Relaxed structures from a DFT study of these cases, among others:
- the reaction HF(g) → HF(surface, split or whole) on initially bare rutile GeO2(110), after adsorbing 0.9 HF per nm²
- the reaction HF(g) → HF(surface, split or whole) on initially bare rutile GeO2(110), after adsorbing 1.9 HF per nm²
- the removal of one surface atom as H2O(g) on initially bare rutile GeO2(110), after adsorbing 1.9 HF per nm²
- the reaction HF(g) → HF(surface, split or whole) on initially bare rutile GeO2(110), after adsorbing 2.8 HF per nm²
- the removal of one surface atom as H2O(g) on initially bare rutile GeO2(110), after adsorbing 2.8 HF per nm²
- the reaction HF(g) → HF(surface, split or whole) on initially bare rutile GeO2(110), after adsorbing 3.7 HF per nm²
- the removal of one surface atom as GeF4(g) on initially bare rutile GeO2(110), after adsorbing 3.7 HF per nm²
- the removal of one surface atom as H2O(g) on initially bare rutile GeO2(110), after adsorbing 3.7 HF per nm²

They can include metastable forms and reference structures, such as a clean host or a free molecule. Learned potentials proposed many of the starting structures, and made any amorphous part.

The surface at one coverage (FGe48HO96), relaxed in r2SCAN+rVV10 with the first 72 atoms held:
146
Lattice="10.6193 0 0 3.3333 10.0826 0 0 0 31" pbc="T T F"
O 6.471 0.84 2
O 8.796 2.521 2
O 11.121 4.201 2
O 2.828 5.881 2
O 5.153 7.562 2
O 7.478 9.242 2
Ge 5.308 0 3.067
Ge 7.633 1.681 3.067
Ge 9.959 3.361 3.067
Ge 12.284 5.041 3.067
Ge 3.99 6.722 3.067
Ge 6.316 8.402 3.067
O 8.778 0.096 3.162
O 4.163 1.584 3.163
O 11.103 1.776 3.162
O 6.489 3.264 3.163
O 2.809 3.457 3.162
O 8.814 4.944 3.163
O 5.135 5.137 3.162
O 11.139 6.625 3.163
O 7.46 6.818 3.162
O 2.846 8.305 3.163
O 9.786 8.498 3.162
O 5.171 9.986 3.163
Ge 10.618 0 3.459
Ge 2.324 1.68 3.459
Ge 4.649 3.361 3.459
Ge 6.975 5.041 3.459
Ge 9.3 6.722 3.459
Ge 11.626 8.402 3.459
O 6.47 0.84 4.44
O 8.796 2.52 4.44
O 11.121 4.2 4.44
O 2.827 5.881 4.44
O 5.153 7.561 4.44
O 7.478 9.242 4.44
O 10.617 0 5.256
O 2.323 1.68 5.256
O 4.649 3.361 5.256
O 6.974 5.041 5.256
O 9.299 6.722 5.256
O 11.625 8.402 5.256
Ge 6.47 0.84 6.282
Ge 8.795 2.52 6.282
Ge 11.121 4.2 6.282
Ge 2.827 5.881 6.282
Ge 5.152 7.561 6.282
Ge 7.478 9.242 6.282
O 8.347 0.692 6.391
O 4.593 0.988 6.39
O 10.672 2.372 6.391
O 6.918 2.668 6.39
O 2.378 4.053 6.391
O 9.244 4.349 6.39
O 4.704 5.733 6.391
O 11.569 6.029 6.39
O 7.029 7.413 6.391
O 3.275 7.71 6.39
O 9.355 9.094 6.391
O 5.601 9.39 6.39
Ge 1.161 0.84 6.512
Ge 3.486 2.52 6.512
Ge 5.811 4.201 6.512
Ge 8.137 5.881 6.512
Ge 10.462 7.562 6.512
Ge 12.788 9.242 6.512
O 10.617 -0.001 7.677
O 2.323 1.68 7.677
O 4.649 3.36 7.677
O 6.974 5.041 7.677
O 9.3 6.721 7.677
O 11.625 8.402 7.677
O 2.828 5.882 8.246
O 5.15 7.565 8.25
O 7.477 9.242 8.246
O 6.481 0.862 8.254
O 8.79 2.527 8.272
O 11.096 4.197 8.254
Ge 5.314 0.007 9.395
Ge 12.274 5.036 9.395
Ge 3.984 6.727 9.414
Ge 6.312 8.409 9.414
O 8.744 0.141 9.541
O 4.195 1.533 9.531
Ge 7.654 1.694 9.471
O 11.07 1.823 9.541
Ge 9.938 3.345 9.471
O 2.768 3.508 9.512
O 5.099 5.196 9.534
O 11.176 6.578 9.531
O 7.415 6.87 9.534
O 2.882 8.254 9.539
O 9.75 8.553 9.512
O 5.208 9.935 9.539
Ge 2.32 1.682 9.645
O 6.518 3.229 9.564
Ge 4.639 3.362 9.612
O 8.837 4.905 9.564
Ge 6.97 5.046 9.632
Ge 9.301 6.731 9.611
Ge 11.624 8.405 9.645
Ge 10.614 0.004 9.651
O 6.454 0.82 10.654
O 8.8 2.514 10.742
O 11.145 4.209 10.654
O 2.833 5.878 10.667
O 5.153 7.561 10.671
O 7.479 9.235 10.667
O 4.591 3.383 11.45
O 9.296 6.783 11.45
O 2.325 1.681 11.491
O 6.943 5.084 11.52
O 11.623 8.401 11.491
O 3.336 10.076 11.493
Ge 6.453 0.847 12.444
Ge 11.12 4.219 12.444
Ge 2.832 5.884 12.463
Ge 5.147 7.568 12.464
Ge 7.473 9.239 12.463
O 6.877 2.633 12.618
O 9.29 4.377 12.618
O 8.26 0.73 12.732
O 4.614 0.938 12.748
Ge 8.783 2.538 12.715
O 10.664 2.466 12.732
Ge 5.753 4.146 12.731
Ge 8.206 5.919 12.731
O 11.61 5.993 12.748
O 2.344 4.117 12.772
O 4.695 5.777 12.777
O 6.991 7.436 12.777
O 3.32 7.65 12.777
O 9.304 9.147 12.772
O 5.644 9.329 12.777
Ge 1.135 0.872 12.86
Ge 3.457 2.51 12.868
Ge 10.481 7.585 12.868
Ge 12.765 9.276 12.86
O 10.597 0.028 13.923
O 2.315 1.672 13.941
O 4.651 3.365 13.899
O 7.005 4.999 13.936
O 9.294 6.721 13.899
O 11.635 8.407 13.941
F 8.641 2.734 14.466
H 7.465 4.362 14.516

The surface at one coverage (F2Ge48H2O96), relaxed in r2SCAN+rVV10 with the first 72 atoms held:
148
Lattice="10.6193 0 0 3.3333 10.0826 0 0 0 31" pbc="T T F"
O 6.471 0.84 2
O 8.796 2.521 2
O 11.121 4.201 2
O 2.828 5.881 2
O 5.153 7.562 2
O 7.478 9.242 2
Ge 5.308 0 3.067
Ge 7.633 1.681 3.067
Ge 9.959 3.361 3.067
Ge 12.284 5.041 3.067
Ge 3.99 6.722 3.067
Ge 6.316 8.402 3.067
O 8.778 0.096 3.162
O 4.163 1.584 3.163
O 11.103 1.776 3.162
O 6.489 3.264 3.163
O 2.809 3.457 3.162
O 8.814 4.944 3.163
O 5.135 5.137 3.162
O 11.139 6.625 3.163
O 7.46 6.818 3.162
O 2.846 8.305 3.163
O 9.786 8.498 3.162
O 5.171 9.986 3.163
Ge 10.618 0 3.459
Ge 2.324 1.68 3.459
Ge 4.649 3.361 3.459
Ge 6.975 5.041 3.459
Ge 9.3 6.722 3.459
Ge 11.626 8.402 3.459
O 6.47 0.84 4.44
O 8.796 2.52 4.44
O 11.121 4.2 4.44
O 2.827 5.881 4.44
O 5.153 7.561 4.44
O 7.478 9.242 4.44
O 10.617 0 5.256
O 2.323 1.68 5.256
O 4.649 3.361 5.256
O 6.974 5.041 5.256
O 9.299 6.722 5.256
O 11.625 8.402 5.256
Ge 6.47 0.84 6.282
Ge 8.795 2.52 6.282
Ge 11.121 4.2 6.282
Ge 2.827 5.881 6.282
Ge 5.152 7.561 6.282
Ge 7.478 9.242 6.282
O 8.347 0.692 6.391
O 4.593 0.988 6.39
O 10.672 2.372 6.391
O 6.918 2.668 6.39
O 2.378 4.053 6.391
O 9.244 4.349 6.39
O 4.704 5.733 6.391
O 11.569 6.029 6.39
O 7.029 7.413 6.391
O 3.275 7.71 6.39
O 9.355 9.094 6.391
O 5.601 9.39 6.39
Ge 1.161 0.84 6.512
Ge 3.486 2.52 6.512
Ge 5.811 4.201 6.512
Ge 8.137 5.881 6.512
Ge 10.462 7.562 6.512
Ge 12.788 9.242 6.512
O 10.617 -0.001 7.677
O 2.323 1.68 7.677
O 4.649 3.36 7.677
O 6.974 5.041 7.677
O 9.3 6.721 7.677
O 11.625 8.402 7.677
O 6.446 0.834 8.25
O 8.809 2.541 8.25
O 2.803 5.875 8.25
O 5.166 7.582 8.25
O 11.115 4.208 8.273
O 7.472 9.249 8.273
Ge 7.631 1.682 9.377
Ge 3.988 6.723 9.377
O 8.739 0.148 9.494
O 11.072 1.827 9.544
O 6.522 3.217 9.521
Ge 9.974 3.379 9.472
O 2.771 3.502 9.544
Ge 12.261 5.031 9.472
O 5.096 5.19 9.494
O 7.429 6.868 9.544
O 2.879 8.259 9.521
Ge 6.331 8.42 9.472
O 9.747 8.543 9.544
Ge 8.618 10.072 9.472
Ge 10.608 0.002 9.611
O 4.187 1.542 9.566
Ge 2.317 1.688 9.637
Ge 4.649 3.37 9.611
O 8.845 4.909 9.566
Ge 6.965 5.043 9.611
O 11.163 6.584 9.566
Ge 9.294 6.729 9.637
Ge 11.625 8.411 9.611
O 5.202 9.95 9.566
O 6.495 0.844 10.65
O 8.783 2.498 10.65
O 2.852 5.886 10.65
O 5.14 7.54 10.65
O 11.124 4.197 10.744
O 7.481 9.238 10.744
O 10.565 0.007 11.455
O 2.3 1.713 11.529
O 4.658 3.413 11.455
O 6.922 5.048 11.455
O 9.276 6.754 11.529
O 11.634 8.454 11.455
Ge 6.468 0.848 12.44
Ge 8.788 2.525 12.44
Ge 2.825 5.89 12.44
Ge 5.145 7.566 12.44
O 4.644 1.007 12.638
O 9.21 4.307 12.638
O 11.62 6.048 12.638
O 5.567 9.348 12.638
Ge 1.089 0.806 12.73
O 10.614 2.394 12.728
Ge 3.54 2.578 12.73
O 6.947 2.628 12.739
O 2.376 4.114 12.728
Ge 11.106 4.221 12.714
Ge 8.065 5.847 12.73
O 6.971 7.436 12.728
Ge 10.516 7.619 12.73
O 3.304 7.669 12.739
O 9.352 9.156 12.728
Ge 7.463 9.263 12.714
O 8.303 0.752 12.775
O 4.66 5.794 12.775
Ge 5.806 4.208 12.874
Ge 12.782 9.25 12.874
O 0.013 0.007 13.914
O 2.328 1.673 13.927
O 4.637 3.349 13.914
O 6.989 5.048 13.914
O 9.304 6.715 13.927
O 11.613 8.39 13.914
F 11.002 4.365 14.469
F 7.359 9.406 14.469
H 2.753 1.085 14.576
H 9.729 6.127 14.576

The surface at one coverage (F3Ge48H3O96), relaxed in r2SCAN+rVV10 with the first 72 atoms held:
150
Lattice="10.6193 0 0 3.3333 10.0826 0 0 0 31" pbc="T T F"
O 6.471 0.84 2
O 8.796 2.521 2
O 11.121 4.201 2
O 2.828 5.881 2
O 5.153 7.562 2
O 7.478 9.242 2
Ge 5.308 0 3.067
Ge 7.633 1.681 3.067
Ge 9.959 3.361 3.067
Ge 12.284 5.041 3.067
Ge 3.99 6.722 3.067
Ge 6.316 8.402 3.067
O 8.778 0.096 3.162
O 4.163 1.584 3.163
O 11.103 1.776 3.162
O 6.489 3.264 3.163
O 2.809 3.457 3.162
O 8.814 4.944 3.163
O 5.135 5.137 3.162
O 11.139 6.625 3.163
O 7.46 6.818 3.162
O 2.846 8.305 3.163
O 9.786 8.498 3.162
O 5.171 9.986 3.163
Ge 10.618 0 3.459
Ge 2.324 1.68 3.459
Ge 4.649 3.361 3.459
Ge 6.975 5.041 3.459
Ge 9.3 6.722 3.459
Ge 11.626 8.402 3.459
O 6.47 0.84 4.44
O 8.796 2.52 4.44
O 11.121 4.2 4.44
O 2.827 5.881 4.44
O 5.153 7.561 4.44
O 7.478 9.242 4.44
O 10.617 0 5.256
O 2.323 1.68 5.256
O 4.649 3.361 5.256
O 6.974 5.041 5.256
O 9.299 6.722 5.256
O 11.625 8.402 5.256
Ge 6.47 0.84 6.282
Ge 8.795 2.52 6.282
Ge 11.121 4.2 6.282
Ge 2.827 5.881 6.282
Ge 5.152 7.561 6.282
Ge 7.478 9.242 6.282
O 8.347 0.692 6.391
O 4.593 0.988 6.39
O 10.672 2.372 6.391
O 6.918 2.668 6.39
O 2.378 4.053 6.391
O 9.244 4.349 6.39
O 4.704 5.733 6.391
O 11.569 6.029 6.39
O 7.029 7.413 6.391
O 3.275 7.71 6.39
O 9.355 9.094 6.391
O 5.601 9.39 6.39
Ge 1.161 0.84 6.512
Ge 3.486 2.52 6.512
Ge 5.811 4.201 6.512
Ge 8.137 5.881 6.512
Ge 10.462 7.562 6.512
Ge 12.788 9.242 6.512
O 10.617 -0.001 7.677
O 2.323 1.68 7.677
O 4.649 3.36 7.677
O 6.974 5.041 7.677
O 9.3 6.721 7.677
O 11.625 8.402 7.677
O 6.465 0.847 8.264
O 8.781 2.54 8.26
O 11.116 4.208 8.264
O 2.813 5.901 8.26
O 5.147 7.569 8.264
O 7.464 9.261 8.26
Ge 5.317 0.016 9.454
O 8.747 0.151 9.519
Ge 7.614 1.676 9.454
O 11.06 1.823 9.519
Ge 9.968 3.377 9.454
O 2.778 3.512 9.519
Ge 12.265 5.037 9.454
O 5.092 5.184 9.519
Ge 3.999 6.738 9.454
O 7.429 6.873 9.519
Ge 6.296 8.398 9.454
O 9.743 8.544 9.519
Ge 10.61 0.009 9.625
O 4.193 1.552 9.562
Ge 2.313 1.694 9.59
O 6.508 3.225 9.562
Ge 4.641 3.37 9.625
O 8.844 4.913 9.562
Ge 6.964 5.055 9.589
O 11.159 6.586 9.562
Ge 9.292 6.731 9.625
O 2.875 8.274 9.562
Ge 11.615 8.416 9.589
O 5.191 9.947 9.562
O 8.804 2.508 10.645
O 2.836 5.869 10.645
O 7.487 9.23 10.645
O 6.479 0.827 10.736
O 11.13 4.188 10.736
O 5.162 7.549 10.736
O 2.271 1.753 11.429
O 6.921 5.113 11.429
O 11.572 8.474 11.429
O 10.586 0.042 11.521
O 4.618 3.403 11.521
O 9.268 6.764 11.521
Ge 8.772 2.552 12.424
Ge 2.804 5.913 12.424
Ge 7.455 9.274 12.424
O 4.556 0.969 12.624
O 6.948 2.698 12.624
O 9.207 4.33 12.624
O 11.599 6.059 12.624
O 3.238 7.691 12.624
O 5.63 9.42 12.624
Ge 1.179 0.897 12.738
Ge 6.454 0.862 12.714
Ge 3.426 2.52 12.738
Ge 11.105 4.223 12.714
Ge 5.83 4.258 12.738
Ge 8.077 5.881 12.738
Ge 5.137 7.583 12.714
Ge 10.481 7.618 12.738
Ge 12.727 9.242 12.738
O 8.351 0.782 12.761
O 10.585 2.396 12.761
O 2.383 4.143 12.761
O 4.617 5.757 12.761
O 7.034 7.503 12.761
O 9.268 9.118 12.761
O 2.296 1.717 13.873
O 6.947 5.078 13.873
O 11.598 8.439 13.873
O 4.676 3.322 13.958
O 9.327 6.683 13.958
O 3.359 10.043 13.958
F 6.313 1.057 14.47
H 5.155 2.66 14.497
F 10.964 4.417 14.47
H 9.805 6.021 14.498
F 4.996 7.778 14.47
H 3.837 9.381 14.497

The surface at one coverage (F4Ge48H4O96), relaxed in r2SCAN+rVV10 with the first 72 atoms held:
152
Lattice="10.6193 0 0 3.3333 10.0826 0 0 0 31" pbc="T T F"
O 6.471 0.84 2
O 8.796 2.521 2
O 11.121 4.201 2
O 2.828 5.881 2
O 5.153 7.562 2
O 7.478 9.242 2
Ge 5.308 0 3.067
Ge 7.633 1.681 3.067
Ge 9.959 3.361 3.067
Ge 12.284 5.041 3.067
Ge 3.99 6.722 3.067
Ge 6.316 8.402 3.067
O 8.778 0.096 3.162
O 4.163 1.584 3.163
O 11.103 1.776 3.162
O 6.489 3.264 3.163
O 2.809 3.457 3.162
O 8.814 4.944 3.163
O 5.135 5.137 3.162
O 11.139 6.625 3.163
O 7.46 6.818 3.162
O 2.846 8.305 3.163
O 9.786 8.498 3.162
O 5.171 9.986 3.163
Ge 10.618 0 3.459
Ge 2.324 1.68 3.459
Ge 4.649 3.361 3.459
Ge 6.975 5.041 3.459
Ge 9.3 6.722 3.459
Ge 11.626 8.402 3.459
O 6.47 0.84 4.44
O 8.796 2.52 4.44
O 11.121 4.2 4.44
O 2.827 5.881 4.44
O 5.153 7.561 4.44
O 7.478 9.242 4.44
O 10.617 0 5.256
O 2.323 1.68 5.256
O 4.649 3.361 5.256
O 6.974 5.041 5.256
O 9.299 6.722 5.256
O 11.625 8.402 5.256
Ge 6.47 0.84 6.282
Ge 8.795 2.52 6.282
Ge 11.121 4.2 6.282
Ge 2.827 5.881 6.282
Ge 5.152 7.561 6.282
Ge 7.478 9.242 6.282
O 8.347 0.692 6.391
O 4.593 0.988 6.39
O 10.672 2.372 6.391
O 6.918 2.668 6.39
O 2.378 4.053 6.391
O 9.244 4.349 6.39
O 4.704 5.733 6.391
O 11.569 6.029 6.39
O 7.029 7.413 6.391
O 3.275 7.71 6.39
O 9.355 9.094 6.391
O 5.601 9.39 6.39
Ge 1.161 0.84 6.512
Ge 3.486 2.52 6.512
Ge 5.811 4.201 6.512
Ge 8.137 5.881 6.512
Ge 10.462 7.562 6.512
Ge 12.788 9.242 6.512
O 10.617 -0.001 7.677
O 2.323 1.68 7.677
O 4.649 3.36 7.677
O 6.974 5.041 7.677
O 9.3 6.721 7.677
O 11.625 8.402 7.677
O 8.783 2.537 8.249
O 5.14 7.579 8.249
O 6.439 0.844 8.277
O 11.127 4.232 8.277
O 2.796 5.885 8.277
O 7.484 9.273 8.277
Ge 7.609 1.674 9.435
Ge 9.971 3.381 9.435
Ge 3.966 6.715 9.435
Ge 6.328 8.423 9.435
Ge 5.3 0.009 9.531
O 8.734 0.145 9.495
O 11.07 1.833 9.495
Ge 12.277 5.051 9.531
O 5.091 5.186 9.495
O 7.427 6.874 9.495
Ge 10.606 0.015 9.58
O 4.18 1.559 9.597
Ge 2.307 1.692 9.606
O 6.51 3.229 9.555
Ge 4.642 3.379 9.606
O 2.775 3.504 9.55
O 8.84 4.913 9.556
Ge 6.963 5.056 9.579
O 11.156 6.6 9.597
Ge 9.284 6.734 9.606
O 2.866 8.27 9.555
Ge 11.618 8.421 9.606
O 9.751 8.546 9.55
O 5.197 9.954 9.555
O 8.813 2.495 10.632
O 5.17 7.537 10.632
O 6.495 0.836 10.734
O 11.117 4.175 10.734
O 2.852 5.877 10.733
O 7.474 9.217 10.734
O 10.556 0.084 11.418
O 6.913 5.126 11.418
O 2.235 1.732 11.495
O 4.627 3.46 11.494
O 9.211 6.773 11.494
O 11.603 8.502 11.494
Ge 8.776 2.547 12.415
Ge 5.133 7.588 12.415
O 4.565 1.027 12.522
O 11.541 6.068 12.522
Ge 3.463 2.552 12.642
O 6.95 2.714 12.588
O 9.19 4.333 12.588
Ge 10.439 7.593 12.642
O 3.307 7.756 12.588
O 5.547 9.374 12.588
Ge 1.078 0.833 12.735
Ge 6.442 0.886 12.676
O 2.356 4.084 12.743
Ge 11.086 4.242 12.676
Ge 5.844 4.277 12.734
Ge 2.799 5.928 12.676
Ge 8.054 5.874 12.735
O 9.332 9.125 12.743
Ge 7.443 9.283 12.676
Ge 12.82 9.318 12.734
O 8.324 0.774 12.76
O 10.601 2.42 12.76
O 4.681 5.815 12.76
O 6.958 7.461 12.76
O 10.613 0.005 13.888
O 2.345 1.654 13.928
O 4.666 3.331 13.928
O 6.97 5.046 13.888
O 9.322 6.695 13.928
O 11.642 8.372 13.928
H 2.828 0.965 14.435
F 6.285 1.111 14.433
H 5.169 2.656 14.435
F 10.922 4.462 14.433
H 9.805 6.006 14.435
F 2.642 6.152 14.433
H 12.145 7.698 14.435
F 7.279 9.504 14.433

The surface at one coverage (F6Ge48H6O96), relaxed in r2SCAN+rVV10 with the first 72 atoms held:
156
Lattice="10.6193 0 0 3.3333 10.0826 0 0 0 31" pbc="T T F"
O 6.471 0.84 2
O 8.796 2.521 2
O 11.121 4.201 2
O 2.828 5.881 2
O 5.153 7.562 2
O 7.478 9.242 2
Ge 5.308 0 3.067
Ge 7.633 1.681 3.067
Ge 9.959 3.361 3.067
Ge 12.284 5.041 3.067
Ge 3.99 6.722 3.067
Ge 6.316 8.402 3.067
O 8.778 0.096 3.162
O 4.163 1.584 3.163
O 11.103 1.776 3.162
O 6.489 3.264 3.163
O 2.809 3.457 3.162
O 8.814 4.944 3.163
O 5.135 5.137 3.162
O 11.139 6.625 3.163
O 7.46 6.818 3.162
O 2.846 8.305 3.163
O 9.786 8.498 3.162
O 5.171 9.986 3.163
Ge 10.618 0 3.459
Ge 2.324 1.68 3.459
Ge 4.649 3.361 3.459
Ge 6.975 5.041 3.459
Ge 9.3 6.722 3.459
Ge 11.626 8.402 3.459
O 6.47 0.84 4.44
O 8.796 2.52 4.44
O 11.121 4.2 4.44
O 2.827 5.881 4.44
O 5.153 7.561 4.44
O 7.478 9.242 4.44
O 10.617 0 5.256
O 2.323 1.68 5.256
O 4.649 3.361 5.256
O 6.974 5.041 5.256
O 9.299 6.722 5.256
O 11.625 8.402 5.256
Ge 6.47 0.84 6.282
Ge 8.795 2.52 6.282
Ge 11.121 4.2 6.282
Ge 2.827 5.881 6.282
Ge 5.152 7.561 6.282
Ge 7.478 9.242 6.282
O 8.347 0.692 6.391
O 4.593 0.988 6.39
O 10.672 2.372 6.391
O 6.918 2.668 6.39
O 2.378 4.053 6.391
O 9.244 4.349 6.39
O 4.704 5.733 6.391
O 11.569 6.029 6.39
O 7.029 7.413 6.391
O 3.275 7.71 6.39
O 9.355 9.094 6.391
O 5.601 9.39 6.39
Ge 1.161 0.84 6.512
Ge 3.486 2.52 6.512
Ge 5.811 4.201 6.512
Ge 8.137 5.881 6.512
Ge 10.462 7.562 6.512
Ge 12.788 9.242 6.512
O 10.617 -0.001 7.677
O 2.323 1.68 7.677
O 4.649 3.36 7.677
O 6.974 5.041 7.677
O 9.3 6.721 7.677
O 11.625 8.402 7.677
O 6.452 0.864 8.281
O 8.778 2.545 8.281
O 11.103 4.225 8.281
O 2.809 5.905 8.281
O 5.135 7.586 8.281
O 7.46 9.266 8.281
Ge 5.299 0.011 9.494
O 8.74 0.148 9.502
Ge 7.625 1.691 9.494
O 11.065 1.828 9.502
Ge 9.95 3.372 9.494
O 2.771 3.509 9.502
Ge 12.275 5.052 9.494
O 5.097 5.189 9.502
Ge 3.982 6.732 9.494
O 7.422 6.87 9.502
Ge 6.307 8.413 9.494
O 9.748 8.55 9.502
Ge 10.602 0.021 9.577
O 4.179 1.561 9.579
Ge 2.308 1.701 9.577
O 6.504 3.242 9.579
Ge 4.633 3.382 9.577
O 8.83 4.922 9.579
Ge 6.959 5.062 9.577
O 11.155 6.603 9.579
Ge 9.284 6.743 9.577
O 2.861 8.283 9.579
Ge 11.609 8.423 9.577
O 5.187 9.963 9.579
O 6.489 0.813 10.724
O 8.815 2.494 10.724
O 11.14 4.174 10.724
O 2.846 5.855 10.724
O 5.171 7.535 10.724
O 7.497 9.215 10.724
O 10.533 0.116 11.453
O 2.239 1.796 11.453
O 4.564 3.477 11.453
O 6.89 5.157 11.453
O 9.215 6.838 11.453
O 11.541 8.518 11.453
O 4.548 1.05 12.48
O 6.873 2.731 12.48
O 9.199 4.411 12.48
O 11.524 6.091 12.48
O 3.23 7.772 12.48
O 5.556 9.452 12.48
Ge 1.122 0.892 12.637
Ge 6.425 0.902 12.642
Ge 3.448 2.573 12.637
Ge 8.75 2.583 12.642
Ge 5.773 4.253 12.637
Ge 11.076 4.263 12.642
Ge 2.782 5.944 12.642
Ge 8.099 5.934 12.637
Ge 5.107 7.624 12.642
Ge 10.424 7.614 12.637
Ge 7.433 9.304 12.642
Ge 12.749 9.294 12.637
O 8.311 0.742 12.763
O 10.636 2.422 12.763
O 2.342 4.103 12.763
O 4.668 5.783 12.763
O 6.993 7.463 12.763
O 9.319 9.144 12.763
O 2.346 1.648 13.91
O 4.671 3.328 13.91
O 6.997 5.009 13.91
O 9.322 6.689 13.91
O 11.648 8.37 13.91
O 3.354 10.05 13.91
H 2.866 0.928 14.35
H 5.191 2.609 14.35
H 7.517 4.289 14.35
H 9.842 5.97 14.35
H 12.168 7.65 14.35
H 3.874 9.33 14.349
F 6.23 1.171 14.396
F 8.556 2.852 14.396
F 10.881 4.532 14.396
F 2.587 6.213 14.396
F 4.913 7.893 14.396
F 7.238 9.574 14.396

The surface at one coverage (F9Ge48H9O96), relaxed in r2SCAN+rVV10 with the first 72 atoms held:
162
Lattice="10.6193 0 0 3.3333 10.0826 0 0 0 31" pbc="T T F"
O 6.471 0.84 2
O 8.796 2.521 2
O 11.121 4.201 2
O 2.828 5.881 2
O 5.153 7.562 2
O 7.478 9.242 2
Ge 5.308 0 3.067
Ge 7.633 1.681 3.067
Ge 9.959 3.361 3.067
Ge 12.284 5.041 3.067
Ge 3.99 6.722 3.067
Ge 6.316 8.402 3.067
O 8.778 0.096 3.162
O 4.163 1.584 3.163
O 11.103 1.776 3.162
O 6.489 3.264 3.163
O 2.809 3.457 3.162
O 8.814 4.944 3.163
O 5.135 5.137 3.162
O 11.139 6.625 3.163
O 7.46 6.818 3.162
O 2.846 8.305 3.163
O 9.786 8.498 3.162
O 5.171 9.986 3.163
Ge 10.618 0 3.459
Ge 2.324 1.68 3.459
Ge 4.649 3.361 3.459
Ge 6.975 5.041 3.459
Ge 9.3 6.722 3.459
Ge 11.626 8.402 3.459
O 6.47 0.84 4.44
O 8.796 2.52 4.44
O 11.121 4.2 4.44
O 2.827 5.881 4.44
O 5.153 7.561 4.44
O 7.478 9.242 4.44
O 10.617 0 5.256
O 2.323 1.68 5.256
O 4.649 3.361 5.256
O 6.974 5.041 5.256
O 9.299 6.722 5.256
O 11.625 8.402 5.256
Ge 6.47 0.84 6.282
Ge 8.795 2.52 6.282
Ge 11.121 4.2 6.282
Ge 2.827 5.881 6.282
Ge 5.152 7.561 6.282
Ge 7.478 9.242 6.282
O 8.347 0.692 6.391
O 4.593 0.988 6.39
O 10.672 2.372 6.391
O 6.918 2.668 6.39
O 2.378 4.053 6.391
O 9.244 4.349 6.39
O 4.704 5.733 6.391
O 11.569 6.029 6.39
O 7.029 7.413 6.391
O 3.275 7.71 6.39
O 9.355 9.094 6.391
O 5.601 9.39 6.39
Ge 1.161 0.84 6.512
Ge 3.486 2.52 6.512
Ge 5.811 4.201 6.512
Ge 8.137 5.881 6.512
Ge 10.462 7.562 6.512
Ge 12.788 9.242 6.512
O 10.617 -0.001 7.677
O 2.323 1.68 7.677
O 4.649 3.36 7.677
O 6.974 5.041 7.677
O 9.3 6.721 7.677
O 11.625 8.402 7.677
O 6.482 0.827 8.282
O 8.804 2.505 8.282
O 11.13 4.185 8.277
O 2.838 5.868 8.277
O 5.162 7.547 8.277
O 7.488 9.228 8.279
O 4.196 1.536 9.517
Ge 7.638 1.674 9.497
O 6.523 3.218 9.52
Ge 9.96 3.351 9.492
O 8.848 4.899 9.521
Ge 1.669 5.035 9.486
O 11.172 6.579 9.518
Ge 3.996 6.714 9.493
O 2.878 8.259 9.523
Ge 6.32 8.394 9.489
O 5.203 9.938 9.52
Ge 8.646 10.078 9.489
O 8.756 0.123 9.57
Ge 2.33 1.668 9.576
O 11.079 1.803 9.563
Ge 4.658 3.347 9.577
O 2.788 3.486 9.562
Ge 6.985 5.029 9.578
O 5.115 5.165 9.565
Ge 9.309 6.711 9.579
O 7.44 6.847 9.561
Ge 11.633 8.389 9.582
O 9.765 8.53 9.564
Ge 3.339 10.068 9.58
O 6.461 0.853 10.725
O 8.785 2.528 10.73
O 11.105 4.215 10.713
O 2.812 5.899 10.717
O 5.145 7.58 10.717
O 7.473 9.258 10.72
O 2.363 1.611 11.444
O 4.701 3.282 11.45
O 7.033 4.975 11.453
O 9.35 6.671 11.452
O 11.67 8.333 11.462
O 3.372 10.015 11.464
O 10.7 2.334 12.539
O 2.4 4.004 12.516
O 4.737 5.687 12.502
O 7.073 7.385 12.525
O 8.353 0.644 12.594
Ge 1.183 0.811 12.643
Ge 6.484 0.82 12.638
Ge 3.498 2.489 12.631
Ge 11.157 4.149 12.619
Ge 5.832 4.176 12.631
Ge 2.855 5.841 12.639
Ge 8.168 5.856 12.638
Ge 5.188 7.518 12.64
O 9.388 9.072 12.593
Ge 7.511 9.198 12.629
Ge 12.814 9.196 12.647
O 4.607 0.961 12.691
Ge 8.82 2.485 12.66
O 6.936 2.658 12.701
O 9.266 4.319 12.715
O 11.595 5.984 12.702
Ge 10.485 7.529 12.658
O 3.316 7.676 12.705
O 5.619 9.354 12.718
O 10.608 0.013 13.919
O 2.293 1.72 13.86
O 4.616 3.394 13.907
O 6.952 5.086 13.91
O 9.273 6.761 13.871
O 11.684 8.327 13.879
F 6.467 0.815 14.449
F 8.95 2.312 14.422
F 11.252 4.022 14.425
H 4.097 4.091 14.373
F 3.015 5.614 14.397
H 6.452 5.802 14.373
F 5.356 7.285 14.4
F 7.585 9.084 14.436
H 10.116 0.673 14.455
H 2.612 1.276 14.712
H 9.607 6.307 14.713
H 11.485 8.816 14.728
H 7.515 0.396 15.375
H 10.66 4.897 15.379
H 6.946 9.93 15.401
F 11.516 9.925 15.811
F 3.118 0.533 15.884
F 10.175 5.593 15.865
